clean m-HfO₂(001), F atom (bonded to 2 Hf of the surface; F-surface Hf 2.05 to 2.19 Å) of reacted ClF3 (split into ClF (on O) and 2 × F (on Hf)), θ = 0.95 nm⁻² by r²SCAN on r²SCAN+rVV10 geometries (remark: the surface is metastable, as it has a lower form; other products may be lower) → Bader charge on F in the ground state -0.75 e, q_Bader(F) with the core hole (hole charge included) -0.01 e, extra electrons in the adsorbate's Bader volumes with the core hole relative to the ground state (overestimate of charge transfer) 0.17